Computed values

formula, space group, system, theory, remark, result
GaSb, "F-43m, #216", "beryllium on the gallium sublattice at the Ga-core 90° Shockley partial dislocation, Burgers vector 1/6⟨112⟩, line along ⟨110⟩, glide plane (111), core structure: glide set, with the double-period reconstruction, one defect per 17.3 Å of line", HSE06 on r2SCAN geometries, "the same calculation in r2SCAN missed its lab check in Si; includes the potential of a charged line, which depends on the cell; an electronic state is unsure", "binding energy to the dislocation (positive if they attract, Fermi level 0.1 eV above the valence band) 0.28 eV; binding energy to the dislocation (positive if they attract, Fermi level 0.68 eV above the valence band) -0.19 eV"
amorphous indium-gallium oxide (3:1 In:Ga), -, "O atom (bonded to 1 In and 2 Ga; to 3 In and 1 Ga without the defect; 1.88 Å from the defect) at an O vacancy (charge +2; the missing O was bonded to 2 In and 2 Ga; nearest metals Ga at 2.0 Å, Ga at 2.1 Å, In at 2.6 Å, In at 2.7 Å and In at 3.6 Å)", HSE06 on r2SCAN geometries, such values missed their lab check; a learned potential made the glass, quadrupole coupling C_Q of ¹⁷O 6.15 MHz
"Si-N bond breaking by 2 HF (aqueous, Si3N4 cluster model Si(NHSiH3)(OH)2-NHSiH3)", -, "1 M pre-complexed etchant, +3 explicit H2O, associative route", r2SCAN-D4/SMD//B3LYP-D4, this method missed its lab check; ωB97M-V's Si-N barriers are far below those from measured etch rates, "Gibbs energy barrier at 25 °C (largest rise from the reactants or any minimum reached first) 46.2 kJ/mol; log10 of the Eyring rate per bond in s⁻¹ (25 °C, 1 mol/L of preassociated etchant) 4.7"
Si2N2O, "Cmc2_1, #36", "point defect Cr_Si, charge 0, spin 1, about C1 symmetry, nucleus: Si with 1 O at 1.62 Å and 3 N at 1.71 to 1.73 Å, 2.98 Å from the atom with the most spin, mean of 3 alike", HSE, the isotropic part lacks core polarization, isotropic ²⁹Si hyperfine coupling a -9.89 MHz; axial ²⁹Si hyperfine coupling b (A∥ = a + 2b) -0.99 MHz
Ge, "Fd-3m, #227", "Mn_Ge at the 30° Shockley partial, Burgers vector 1/6⟨112⟩, line along ⟨110⟩, glide plane (111), core structure: glide set, with its core atoms paired along the line, one defect per 16.1 Å of line", r²SCAN, this method missed its lab check in Si, "binding energy to the dislocation (positive if they attract, Fermi level 0.09 eV above the valence band) 0.87 eV; binding energy to the dislocation (positive if they attract, Fermi level 0.23 eV above the valence band) 0.91 eV"
low-density amorphous InGaZnO4 (4.75 g/cm³), -, H on metal at an O vacancy holding two H (charge 0), r²SCAN, "such values missed their lab check, which had only other elements; a learned potential made the glass; some sites include a lasting rearrangement of the glass", size of the quadrupole coupling C_Q of ²H (mean over 20 sites) 0.062 MHz; size of the quadrupole coupling C_Q of ²H (lowest of 20 sites) 0.030 MHz; size of the quadrupole coupling C_Q of ²H (highest of 20 sites) 0.095 MHz; scatter (1σ) of the size of the quadrupole coupling C_Q of ²H (over 20 sites) 0.018 MHz; size of the quadrupole coupling C_Q of ²H (mean over the 5 sites where it's bonded to 1 Ga and 1 Zn) 0.074 MHz; size of the quadrupole coupling C_Q of ²H (mean over the 3 sites where it's bonded to 2 In) 0.052 MHz
monoclinic HfO2, -, "Cu_i–Lu_Hf, charge -1, spin 1/2, about C1 symmetry, nucleus: Lu with 7 O at 2.20 to 2.31 Å and 1 Cu at 2.64 Å, part of the defect, 2.64 Å from the atom with the most spin", r2SCAN on HSE06 geometries, this charge is never the stable one, net spin on the atom (in its Voronoi cell) 0.001 electrons
bare non-crystalline Al2O3, -, "one impact of a neutral 25 eV Ar atom, normally incident, aimed 0.79 Å from O at depth 0.6 Å and 0.88 Å from Al at depth 1.2 Å, substrate temperature 0 K, depths relative to the highest substrate atom, negative above it", r2SCAN molecular dynamics, "one trajectory, not a mean; a learned potential made the glass", distance from the projectile to its nearest atom (at 1.2 fs) 3.36 Å; distance from the projectile to its nearest atom (at 7.1 fs) 2.73 Å; distance from the projectile to its nearest atom (at 13.1 fs) 2.14 Å; distance from the projectile to its nearest atom (at 19.5 fs) 1.74 Å; distance from the projectile to its nearest atom (at 27.5 fs) 1.62 Å; distance from the projectile to its nearest atom (at 31 fs) 1.68 Å
H interstitial near the HfO2–Ge(001) interface, -, "0.2 Å into the Ge from interface 1, the upper (001) face of Ge against HfO2, bonded to 1 O at charge +1, bonded to 1 O at charge -1", r²SCAN, one site in one model; shallow levels aren't counted; includes a wider rearrangement of the stack, stable charge across the gap of Ge 1 e
gaseous SiPhCl2, -, name: dichloro(phenyl)silicon, binary-encounter-Bethe (BEB) theory on Hartree-Fock orbitals with an ωB97M-V threshold, this method missed its lab check, peak total electron-impact ionization cross section 20.8 Å²
MgO, Fm-3m, "Cr on Mg's site, charge 0, spin 2, about D4h symmetry, nucleus: Mg with 6 O at 2.05 to 2.11 Å, 4.23 Å from the atom with the most spin, mean of 4 alike", HSE, -, quadrupole coupling eQVzz/h of ²⁵Mg -3.10 MHz; field-gradient asymmetry η 0.12; net spin on the atom (in its Voronoi cell) 0.003 electrons; net s spin on the atom (in its PAW sphere) 0.001 electrons
bare anatase TiO2(101), -, "intact adsorbed SiMe3(NMe2), coverage 0.86 per nm²", r2SCAN on r2SCAN+rVV10 geometries, -, shift of the vacuum level by the adsorbate (relative to the adsorbate-free surface) -0.90 eV